Simulation summary

| Crystal | Symmetry | Functional | Formation energy [eV/atom] |
|---|---|---|---|
| Ti14SiO30 | P-42m | r²SCAN | -3.27 |
| RhZn$_{3}$Sb$_{3}$ | Pnma | r²SCAN+rVV10 | -0.13 |
| PdSiSe$_{3}$ | C2/m | r²SCAN+rVV10 | -0.46 |
| NiBeB | Pnma | r²SCAN | -0.15 |
| NaAgBiSnO6 | C2 | r²SCAN | -1.06 |
| CaSn$_{2}$As$_{2}$ | R$\bar{3}$m | r²SCAN | -0.61 |
| RuInAs$_{2}$ | Pm | r²SCAN+rVV10 | -0.26 |
| BaGe2O4 | Pna21 | r²SCAN | -2.11 |